Simulation summary

| Formula | Space group | System | Method | Electronic band gap from r²SCAN with its own on-site U and no intersite V [eV] |
|---|---|---|---|---|
| Fe$_2$CoO$_2$F$_4$ | P4$_2$/mnm | element: Co | r2SCAN+U (U by linear response) | 3.35 |
| MnCuKS$_2$ | I-4m2 | element: Mn | r2SCAN+U (U by linear response) | 2.17 |
| Fe$_2$Cs$_3$Cl$_9$ | P-3m1 | element: Fe | r2SCAN+U (U by linear response) | 2.32 |
| ordered MnI$_{1.5}$Cl$_{0.5}$ | C2 | element: Mn | r2SCAN+U (U by linear response) | 3.90 |